Simulation summary

Formula  Symmetry  Case  Functional  Remark  Result
t-phase (P42/nmc) ZrO2 with La and Sc dopants on 6.25% and 6.25% of the cation sites and compensating vacancies on 3.12% of the O sublattice  -  stress-free, one quasi-random Zr28La2Sc2O62 cell  r2SCAN+rVV10  not checked against measurements; the tetragonal cell is distorted, and is tetragonal only on average  shortest pseudocubic lattice parameter 5.121 Å; second-longest pseudocubic lattice parameter 5.122 Å; longest cell edge in the pseudocubic setting 5.183 Å
amorphous Ga-Zn-O with Ga:Zn = 5:1  -  O atom (bonded to 2 Ga and 1 Zn; 3.95 Å from the defect) at interstitial H (charge -1; as H on metal; nearest metals Ga at 1.6 Å, Ga at 2.7 Å, Ga at 3.2 Å, Ga at 3.2 Å and Zn at 3.4 Å)  HSE06 on r2SCAN geometries  such values missed their lab check; a learned potential made the glass; usually not the lowest form at this charge; includes a lasting rearrangement of the glass  ¹⁷O quadrupolar coupling constant C_Q 5.71 MHz
bare Pd(111) slab  -  O atom (bonded to 3 Pd of the surface) of adsorbed atomic O, coverage 0.95 per nm²  PBEsol ΔSCF on r2SCAN+rVV10 geometries  not checked against measurements  XPS chemical shift of O 1s vs. O bonded to 2 H in H2O(g) (adsorbate-free surface work function added) -4.68 eV
amorphous Ga-Zn-O with Ga:Zn = 1:5  -  O vacancy holding one H (charge 0; as H on metal; the missing O was bonded to 2 Ga and 1 Zn; nearest metals Ga at 1.9 Å, Ga at 2.1 Å, Zn at 2.5 Å, Zn at 2.8 Å and Zn at 2.8 Å)  HSE06 on r2SCAN geometries  not checked against measurements; a learned potential made the glass; it may ionize in a larger cell; this form is never the stable one in HSE06  standard deviation σ of the entire In, Ga and H hyperfine pattern in ESR 0.4 mT; rms EPR linewidth ΔB_rms (whole pattern, In, Ga and H hyperfine structure, top-contributing nucleus left out) 0.3 mT; PR_spin (fraction of cell, ≈150 atoms) 0.044
interstitial H near the SiO2/GaN(1-100) interface  -  2.1 Å into the amorphous SiO2 from interface 1, bonded to 1 O at charge +1, bonded to 1 Ga at charge -1  r²SCAN  one site in one model; one charge is only metastable; the H stays a proton, with its electrons on the stack's own atoms; the same calculation in HSE06 missed its lab check  E(+1/0) − E_V, with E_V of GaN 2.87 eV
amorphous In-Zn-O with In:Zn = 1:5  -  O atom (bonded to 1 In and 3 Zn; 3.83 Å from the defect) at an O vacancy holding two H (charge +2; as one H on metal and a hydroxyl; the missing O was bonded to 4 Zn; nearest metals Zn at 1.9 Å, Zn at 2.0 Å, Zn at 2.2 Å, Zn at 2.4 Å and Zn at 2.7 Å)  HSE06 on r2SCAN geometries  such values missed their lab check; a learned potential made the glass  ¹⁷O quadrupolar coupling constant C_Q 2.77 MHz
atomic N adsorbed on Si(100)-(2×1), with one Br on each dimer atom  -  coverage 0.85 per nm²  ωB97M-V//r2SCAN+rVV10  not checked against measurements; distant slab atoms move, so it may depend on the cell's size; a bond of the surface opens  E_slab+ads − E_slab − E_ads,free -4.54 eV; adsorption energy with respect to 1/2 N2(g) 0.47 eV
amorphous In-Zn-O with In:Zn = 5:1  -  O atom (bonded to 2 In and 1 Zn; to 3 In and 1 Zn without the defect; 3.43 Å from the defect) at an O vacancy holding one H (charge -1; as H on metal; the missing O was bonded to 4 In; nearest metals In at 2.0 Å, In at 2.2 Å, In at 2.3 Å, In at 2.4 Å and Zn at 3.3 Å)  HSE06 on r2SCAN geometries  such values missed their lab check; a learned potential made the glass; it may ionize in a larger cell; metals trap two of the electrons, and in HSE06 such forms are almost never as stable as charge +1  ¹⁷O quadrupolar coupling constant C_Q 4.41 MHz
monoclinic ZrO2  -  magnesium on the zirconium site neighboring nitrogen on the oxygen site, in its lowest form at each charge  r²SCAN  not checked against measurements  relaxation volume of the defect with charge +1, electron chemical potential at the VBM 2.8 Å^3; charge-state +1 relaxation volume, Fermi level pinned to the conduction band edge 2.9 Å^3; dE_f/dε_∥ ((001) biaxial strain, tension positive, charge state +1, E_F = E_VBM) -105 meV/%; strain sensitivity of the charged-state formation energy at the VBM, q = +1, uniaxial tensile stress along [100], signed per unit tensile strain -73 meV/%
AlN  -  calcium on the aluminum site neighboring yttrium on the aluminum site, charge +1, spin 1, about Cs symmetry, nucleus: N with 4 Al at 1.85 to 1.90 Å, 2.79 Å from the atom with the most spin, mean of 2 alike  HSE  the sign means little, as η is near 1  ¹⁴N NQCC 0.14 MHz; EFG asymmetry (V_xx − V_yy)/V_zz 0.99
amorphous Si2N2O surface bearing 1.7 NH2 groups, 3.4 OH groups and 3.4 NH groups per square nanometer  -  etch step (*N)(*O)2Si(OH) + H2O(g) + H2O(g) → (*N)(*O)Si(OH)2 + *OH + H2O(g) (H2O breaking the Si-O back bond, with a second H2O as the proton's relay), at the Si that starts bonded to O at 1.62, O at 1.63, O at 1.63 and N at 1.71 Å, whose 1.63 Å bond breaks, 1.18 nm² cell  rev-vdW-DF2//r2SCAN+rVV10  not checked against measurements; one patch of a glass that a learned potential made; one site of one small amorphous model; the surface is metastable, as it has a lower form  E_coads (both molecules before reaction, negative when bound) -1.49 eV; reaction energy from separated reactants to separated products at the most favorable site found -0.22 eV
rutile TiO2  P42/mnm  palladium on the titanium site, net spin 2 μB at charge +2 and 1 μB at charge +1  DD-r2SCAN  the same atoms are lower as another defect; depends on the cell's size; the host also self-traps holes; such values missed their lab check  vertical hole photoionization energy of the defect in charge state +2 1.44 eV
missing indium atom near the interface of In0.5Ga0.5As coherently grown on InP(001)  -  3.7 Å into the InP from interface 1, at a site bonded to 4 P  HSE  one site in one model; the defect moves or rebonds away from this site  net magnetic moment (spin only) in charge state 0 1 μ_B; d_min(P–P) across the vacancy, q = 0 2.26 Å; largest local magnetic moment by Hirshfeld analysis, on In, charge state 0 0.22 μ_B
Si vacancy near the interface of nitrided SiO2 on Si0.75Ge0.25(110) strained to Si  -  2.7 Å into the Si0.75Ge0.25 from interface 1, at a site bonded to 2 Ge + 2 Si  HSE  one site in one model; its rebonding leaves an atom further out short of a bond; this method missed its lab check  isotropic Si-29 hyperfine coupling constant of the atom with the largest spin density, charge state +1 -268.6 MHz
Cu  Fm-3m  brittle cleavage along a (100) sheet of Ga solutes occupying Cu lattice sites, 3.92 Ga per nm² or 1 per 4 primitive cells of the plane, neutral cell, cut between atomic planes 1.79 Å apart, with Ga in the crystal before cleaving  r²SCAN  -  net Bader charge of gallium 0.28 e; nearest Ga–Cu separation 2.527 Å
Ge(111), with one H on each top Ge atom  -  ordered monolayer of the alkene C8H8 (Ge-H* + R-CH=CH2 → Ge-CH2CH2R*, R = phenyl), 3.61 molecules per nm², 2 per cell  rev-vdW-DF2  this kind of calculation missed its lab check  d_SAM (top uncoated-surface atom to top adsorbate atom, excl. H) 6.9 Å